First-principles data

compound & space group & method & average distance from the O site to its 2 nearest neighbors [Å] \\
\hline
TaAlSr$_2$O$_6$ & C2/m & DFT (PBEsol) & 1.945 \\